Task: estimate the r2SCAN meta-GGA result for a Zn atom (bonded to 4 O; 1.98 Å from the defect) at an O vacancy (charge 0; the missing O was bonded to 2 In and 2 Zn; nearest metals In at 1.5 Å, Zn at 2.0 Å, In at 2.5 Å, Zn at 2.5 Å and Zn at 3.3 Å) in amorphous In-Zn-O with In:Zn = 1:5 (remark: not checked against measurements; a learned potential made the glass; includes a lasting rearrangement of the glass; with the core hole its sign may differ).
Answer: Zn 1s binding energy shift in the initial-state approximation, relative to the Zn mean in the pristine film 0.37 eV and initial-state Zn 1s core-level binding energy shift relative to the same atom in the defect-free structure 0.41 eV

Q: What does r2SCAN meta-GGA give for a Zn atom (bonded to 4 O; 3.77 Å from the defect) at an O vacancy holding one H (charge +1; as H on metal; the missing O was bonded to 4 In; nearest metals In at 2.1 Å, In at 2.2 Å, In at 2.4 Å, In at 2.8 Å and Zn at 3.7 Å) in amorphous In-Zn-O with In:Zn = 2:1 (remark: not checked against measurements; a learned potential made the glass; the structure isn't a minimum in HSE06; without the cell's charged background, about 0.2 eV higher per unit of positive charge; with the core hole its sign may differ)?
A: The Zn 1s binding energy shift in the initial-state approximation, relative to the Zn mean in the pristine film is -0.22 eV and the initial-state Zn 1s core-level binding energy shift relative to the same atom in the defect-free structure is -0.03 eV.

Q: What does r2SCAN meta-GGA give for a Zn atom (with a share of the trapped electrons; neighbours O at 1.92, 2.04 and 2.14 Å; nearest metal Ga at 2.35 Å; 2.36 Å from the defect) at an O vacancy holding one H (charge -1; as H on metal; the missing O was bonded to 2 Ga and 1 Zn; nearest metals Ga at 1.8 Å, Ga at 1.8 Å, Zn at 2.4 Å, Zn at 3.0 Å and Zn at 3.3 Å) in amorphous Ga-Zn-O with Ga:Zn = 1:1 (remark: not checked against measurements; a learned potential made the glass; metals trap two of the electrons; without the cell's charged background, about 0.2 eV higher per unit of positive charge; with the core hole its sign may differ)?
A: The Zn 1s binding energy shift in the initial-state approximation, relative to the Zn mean in the pristine film is 0.47 eV and the initial-state Zn 1s core-level binding energy shift relative to the same atom in the defect-free structure is 0.38 eV.

Q: What does r2SCAN meta-GGA give for a Zn atom (bonded to 4 O; 3.97 Å from the defect) at interstitial H (charge -1; as H on metal; nearest metals Zn at 1.7 Å, In at 1.9 Å, Zn at 2.2 Å, In at 2.5 Å and Zn at 2.9 Å) in amorphous In-Zn-O with In:Zn = 1:3 (remark: not checked against measurements; a learned potential made the glass; usually not the lowest form at this charge; without the cell's charged background, about 0.2 eV higher per unit of positive charge; with the core hole its sign may differ)?
A: The Zn 1s binding energy shift in the initial-state approximation, relative to the Zn mean in the pristine film is 0.01 eV and the initial-state Zn 1s core-level binding energy shift relative to the same atom in the defect-free structure is -0.16 eV.

Task: estimate the r2SCAN meta-GGA result for a Zn atom (bonded to 4 O; 3.03 Å from the defect) at interstitial H (charge -1; as H on metal; nearest metals Zn at 1.5 Å, Zn at 2.0 Å, Zn at 2.7 Å, Zn at 2.8 Å and Zn at 3.0 Å) in amorphous Ga-Zn-O with Ga:Zn = 1:5 (remark: not checked against measurements; a learned potential made the glass; usually not the lowest form at this charge; without the cell's charged background, about 0.2 eV higher per unit of positive charge; with the core hole its sign may differ).
Answer: Zn 1s binding energy shift in the initial-state approximation, relative to the Zn mean in the pristine film 0.00 eV and initial-state Zn 1s core-level binding energy shift relative to the same atom in the defect-free structure 0.09 eV

Task: estimate the r2SCAN meta-GGA result for a Zn atom (bonded to 5 O; 3.91 Å from the defect) at an O vacancy holding one H (charge -1; as H on metal; the missing O was bonded to 1 Ga and 3 Zn; nearest metals Ga at 1.7 Å, Zn at 1.9 Å, Zn at 2.1 Å, Zn at 2.3 Å and Ga at 3.5 Å) in amorphous Ga-Zn-O with Ga:Zn = 1:2 (remark: not checked against measurements; a learned potential made the glass; metals trap two of the electrons, and in HSE06 such forms are almost never as stable as charge +1; without the cell's charged background, about 0.2 eV higher per unit of positive charge; with the core hole its sign may differ).
Answer: Zn 1s binding energy shift in the initial-state approximation, relative to the Zn mean in the pristine film -0.02 eV and initial-state Zn 1s core-level binding energy shift relative to the same atom in the defect-free structure 0.06 eV

Q: What does r2SCAN meta-GGA give for a Zn atom (bonded to 4 O; 3.36 Å from the defect) at an O vacancy holding one H (charge +1; as H on metal; the missing O was bonded to 1 In and 3 Zn; nearest metals Zn at 1.9 Å, Zn at 1.9 Å, In at 2.4 Å, Zn at 2.8 Å and In at 3.0 Å) in amorphous In-Zn-O with In:Zn = 1:2 (remark: not checked against measurements; a learned potential made the glass; includes a lasting rearrangement of the glass; without the cell's charged background, about 0.2 eV higher per unit of positive charge; with the core hole its sign may differ)?
A: The Zn 1s binding energy shift in the initial-state approximation, relative to the Zn mean in the pristine film is -0.17 eV and the initial-state Zn 1s core-level binding energy shift relative to the same atom in the defect-free structure is -0.24 eV.

Q: What does r2SCAN meta-GGA give for a Zn atom (with a share of the trapped electrons; neighbours O at 1.98, 1.99 and 2.14 Å; nearest metal Ga at 2.44 Å; 3.31 Å from the defect) at interstitial H (charge -1; as a hydroxyl; nearest metals Ga at 2.4 Å, Zn at 2.7 Å, Ga at 2.7 Å, Ga at 3.0 Å and Zn at 3.1 Å) in amorphous Ga-Zn-O with Ga:Zn = 2:1 (remark: not checked against measurements; a learned potential made the glass; metals trap two of the electrons; without the cell's charged background, about 0.2 eV higher per unit of positive charge; with the core hole its sign may differ)?
A: The Zn 1s binding energy shift in the initial-state approximation, relative to the Zn mean in the pristine film is 0.43 eV and the initial-state Zn 1s core-level binding energy shift relative to the same atom in the defect-free structure is 0.33 eV.

Q: What does r2SCAN meta-GGA give for a Zn atom (bonded to 5 O; 2.37 Å from the defect) at interstitial H (charge +1; as a hydroxyl; nearest metals Ga at 2.3 Å, Zn at 2.4 Å, Zn at 2.8 Å, Ga at 3.0 Å and Ga at 3.3 Å) in amorphous Ga-Zn-O with Ga:Zn = 5:1 (remark: not checked against measurements; a learned potential made the glass; without the cell's charged background, about 0.2 eV higher per unit of positive charge; with the core hole its sign may differ)?
A: The Zn 1s binding energy shift in the initial-state approximation, relative to the Zn mean in the pristine film is 0.16 eV and the initial-state Zn 1s core-level binding energy shift relative to the same atom in the defect-free structure is 0.18 eV.

Q: What does r2SCAN meta-GGA give for a Zn atom (bonded to 4 O; 3.73 Å from the defect) at an O vacancy (charge 0; the missing O was bonded to 2 In and 1 Ga; nearest metals In at 1.3 Å, In at 1.8 Å, Ga at 2.9 Å, Zn at 3.3 Å and Zn at 3.5 Å) in a-InGaZnO (In:Ga:Zn = 1:3:2) (remark: not checked against measurements; a learned potential made the glass; with the core hole its sign may differ)?
A: The Zn 1s binding energy shift in the initial-state approximation, relative to the Zn mean in the pristine film is 0.12 eV and the initial-state Zn 1s core-level binding energy shift relative to the same atom in the defect-free structure is 0.10 eV.

Q: What does r2SCAN meta-GGA give for a Zn atom (bonded to 4 O; 3.46 Å from the defect) at an O vacancy (charge +2; the missing O was bonded to 1 In, 2 Ga and 1 Zn; nearest metals In at 2.2 Å, Ga at 2.3 Å, Ga at 2.3 Å, Zn at 2.4 Å and Ga at 3.2 Å) in amorphous In-Ga-Zn oxide (In:Ga:Zn = 1:2:1) (remark: not checked against measurements; a learned potential made the glass; includes a lasting rearrangement of the glass; without the cell's charged background, about 0.2 eV higher per unit of positive charge; with the core hole its sign may differ)?
A: The Zn 1s binding energy shift in the initial-state approximation, relative to the Zn mean in the pristine film is 0.45 eV and the initial-state Zn 1s core-level binding energy shift relative to the same atom in the defect-free structure is 0.02 eV.

Q: What does r2SCAN meta-GGA give for a Zn atom (bonded to 3 O; 3.69 Å from the defect) at an O vacancy (charge 0; the missing O was bonded to 3 In and 1 Zn; nearest metals In at 2.2 Å, In at 2.3 Å, Zn at 2.4 Å, Zn at 3.2 Å and Zn at 3.2 Å) in amorphous In-Ga-Zn oxide (In:Ga:Zn = 2:1:3) (remark: not checked against measurements; a learned potential made the glass; it may ionize in a larger cell; includes a lasting rearrangement of the glass; with the core hole its sign may differ)?
A: The Zn 1s binding energy shift in the initial-state approximation, relative to the Zn mean in the pristine film is 0.38 eV and the initial-state Zn 1s core-level binding energy shift relative to the same atom in the defect-free structure is -0.62 eV.

Q: What does r2SCAN meta-GGA give for a Zn atom (bonded to 5 O; to 4 O without the defect; 2.73 Å from the defect) at interstitial H (charge -1; as a hydroxyl; nearest metals Zn at 2.5 Å, Zn at 2.5 Å, In at 2.7 Å, Zn at 2.7 Å and Zn at 2.8 Å) in amorphous In-Ga-Zn oxide (In:Ga:Zn = 1:1:4) (remark: not checked against measurements; a learned potential made the glass; metals trap two of the electrons, and in HSE06 such forms are almost never as stable as charge +1; includes a lasting rearrangement of the glass; without the cell's charged background, about 0.2 eV higher per unit of positive charge; with the core hole its sign may differ)?
A: The Zn 1s binding energy shift in the initial-state approximation, relative to the Zn mean in the pristine film is -0.51 eV and the initial-state Zn 1s core-level binding energy shift relative to the same atom in the defect-free structure is -0.80 eV.

Task: estimate the r2SCAN meta-GGA result for a Zn atom (neighbours O at 1.93, 1.94, 1.96 and 1.98 Å; nearest metal Zn at 2.81 Å) in a-InGaZnO (In:Ga:Zn = 5:1:6) (pristine structure from quench run 7) (remark: not checked against measurements; a learned potential made the glass).
Answer: Zn 1s binding energy shift in the initial-state approximation, relative to the Zn mean in the pristine film -0.12 eV

Task: estimate the r2SCAN meta-GGA result for a Zn atom (bonded to 4 O; 3.48 Å from the defect) at interstitial H (charge -1; as a hydroxyl; nearest metals Zn at 2.4 Å, Zn at 2.4 Å, Zn at 2.5 Å, Zn at 2.8 Å and In at 2.9 Å) in a-InGaZnO (In:Ga:Zn = 1:1:2) (remark: not checked against measurements; a learned potential made the glass; it may ionize in a larger cell; metals trap two of the electrons, and in HSE06 such forms are almost never as stable as charge +1; includes a lasting rearrangement of the glass; without the cell's charged background, about 0.2 eV higher per unit of positive charge; with the core hole its sign may differ).
Answer: Zn 1s binding energy shift in the initial-state approximation, relative to the Zn mean in the pristine film -0.07 eV and initial-state Zn 1s core-level binding energy shift relative to the same atom in the defect-free structure 0.09 eV

Task: estimate the r2SCAN meta-GGA result for a Zn atom (bonded to 4 O; 3.28 Å from the defect) at an O vacancy holding one H (charge +1; as H on metal; the missing O was bonded to 1 Ga and 3 Zn; nearest metals Zn at 1.8 Å, Zn at 1.8 Å, Zn at 2.7 Å, Zn at 2.9 Å and Ga at 2.9 Å) in amorphous In-Ga-Zn oxide (In:Ga:Zn = 1:3:6) (remark: not checked against measurements; a learned potential made the glass; includes a lasting rearrangement of the glass; without the cell's charged background, about 0.2 eV higher per unit of positive charge; with the core hole its sign may differ).
Answer: Zn 1s binding energy shift in the initial-state approximation, relative to the Zn mean in the pristine film 0.01 eV and initial-state Zn 1s core-level binding energy shift relative to the same atom in the defect-free structure -0.05 eV